rev-vdW-DF2 gives the band of the O-H stretch of OH bonded to Si (one mode per cell) at the reacting site before the step O-H* + SiMe3(NMe2) → O-SiMe3* + HNMe2 on silylated α-cristobalite SiO2(101) (OSiMe3 coverage 2.4 nm⁻², OH coverage 2.4 nm⁻²) (lateral cell size 1.6 nm²) (remark: such values missed their lab check in r2SCAN+rVV10; one of several forms of this termination) a harmonic frequency of 3669 cm⁻¹.